{"compound": "orthorhombic CaLaIr2Ga", "space_group": "#44", "method": "r²SCAN", "C11 [GPa]": 178, "C12 [GPa]": 98.5, "C13 [GPa]": 72.3, "C22 [GPa]": 195, "C23 [GPa]": 53.3, "C33 [GPa]": 142}
{"compound": "tetragonal LaZnSbO", "space_group": "#129", "method": "r²SCAN", "shear modulus G [GPa]": 27.3, "Young's modulus [GPa]": 71.9, "Poisson's ratio": 0.32, "ρ_calc [g cm⁻³]": 6.62, "B [GPa]": 64.2, "universal elastic anisotropy (A_U)": 1.7}
{"compound": "hexagonal Y4SnC2Bi", "space_group": "#187", "method": "r²SCAN", "density of states at the Fermi level [per eV per atom]": 0.38}
{"compound": "rhombohedral SrLaSbTe", "space_group": "#160", "method": "r2SCAN+rVV10", "main component V_zz of the EFG tensor at Sr [×10²¹ V/m²]": -0.21, "(V_xx − V_yy)/V_zz at the Sr site": 0.00, "magnitude of C_Q(Sr) [MHz]": 1.58, "highest nuclear quadrupole resonance frequency of strontium [MHz]": 0.264, "main component V_zz of the EFG tensor at La [×10²¹ V/m²]": 1.42, "(V_xx − V_yy)/V_zz at the La site": 0.00}